{"formula": "BeCd3Se4", "sg": "I-42m", "xc": "evGW0@PBEsol", "calculated band gap [eV]": 1.90}
{"formula": "monoclinic K2HgSiS3Se", "sg": "Cm", "xc": "PBEsol", "calculated band gap [eV]": 1.04}
{"formula": "monoclinic Be2Sn2PAs3", "sg": "C2", "case": "under biaxial strain of +3% in the (001) plane", "xc": "rMS-RPBEl", "V/N [Å³/atom]": 22.9}
{"formula": "trigonal TaPt2SSe5", "sg": "P3m1", "case": "under biaxial strain of -1.6% in the (0001) plane", "xc": "r2SCAN+D3(BJ)", "frequency of the lowest Γ-point optical mode (negative values denote imaginary frequencies) [cm⁻¹]": 18.81}
{"formula": "tetragonal Li2HfZn3", "sg": "P4/mmm", "xc": "PBEsol", "incompressibility [GPa]": 54}
{"formula": "Heusler TiCo2Al", "case": "uniaxial strain ε = +2% along [110]", "xc": "PBEsol", "remark": "without LO-TO splitting", "highest optical phonon frequency at Γ [cm⁻¹]": 356}
{"formula": "cubic IrNi", "sg": "Pm-3m", "xc": "r2SCAN", "remark": "without LO-TO splitting", "highest optical phonon frequency at Γ [cm⁻¹]": 242}
{"formula": "rhombohedral Cu3TaSe3Te", "sg": "R3m", "xc": "PET-OMat-S (machine-learned potential)", "V/N [Å³/atom]": 24.2}
{"formula": "tetragonal Cu3GaS4", "sg": "I-42m", "xc": "MACE-MPA-0 (machine-learned potential)", "remark": "without LO-TO splitting", "highest optical phonon frequency at Γ [cm⁻¹]": 310}
{"formula": "rhombohedral Ga2Al3As5", "sg": "R3m", "xc": "SG4", "remark": "without LO-TO splitting", "highest optical phonon frequency at Γ [cm⁻¹]": 378}
{"formula": "BaSeO4", "sg": "I41/amd", "xc": "r2SCAN", "calculated band gap [eV]": 4.69}
{"formula": "rhombohedral MgAl2Se4", "sg": "R-3m", "xc": "rev-vdW-DF2", "V/N [Å³/atom]": 24.2}
{"formula": "monoclinic Fe2Sb2O7", "sg": "C2/m", "xc": "rMS-RPBEl", "remark": "not the ground state", "calculated band gap [eV]": 0.00}
{"formula": "cubic Zr6MoSn", "sg": "Pm-3", "xc": "HSE06", "frequency of the lowest Γ-point optical mode (negative values denote imaginary frequencies) [cm⁻¹]": -47.55}
{"formula": "monoclinic Mg2CdZnSe4", "sg": "Cm", "case": "under biaxial strain of +0.8% in the (001) plane", "xc": "r2SCAN", "calculated Eg^dir [eV]": 2.162}
{"formula": "Ti4AuC2S", "sg": "P-6m2", "xc": "r2SCAN+D3(BJ)", "V/N [Å³/atom]": 13.0}
{"formula": "orthorhombic Al3BP3Sb", "sg": "Amm2", "xc": "r2SCAN+D3(BJ)", "V/N [Å³/atom]": 19.8}
{"formula": "monoclinic Lu2C3N6", "sg": "C2/m", "xc": "PET-MAD-S 1.6 (machine-learned potential)", "enthalpy of formation [eV atom⁻¹]": -0.94}
{"formula": "trigonal PtAu2", "sg": "P-3m1", "xc": "r2SCAN", "frequency of the lowest Γ-point optical mode (negative values denote imaginary frequencies) [cm⁻¹]": 50.93}
{"formula": "MgMoN2", "sg": "P63/mmc", "case": "+2.25% shear strain between [0001] and [11-20]", "xc": "mTASK", "calculated Eg^dir [eV]": 2.023}
{"formula": "rhombohedral Sr2AuP", "sg": "R-3m", "xc": "HSE06", "calculated band gap [eV]": 0.90}
{"formula": "rhombohedral Hf2TiSe6", "sg": "R-3", "xc": "r2SCAN+rVV10", "remark": "doubtful: it includes the strain energy of another functional's geometry", "enthalpy of formation [eV atom⁻¹]": -1.46}
{"formula": "monoclinic Pt3Se4TeS", "sg": "Cm", "xc": "rVV10", "calculated band gap [eV]": 0.00}
{"formula": "orthorhombic AlSc2In", "sg": "Pmmm", "xc": "HSE12s", "calculated band gap [eV]": 0.00}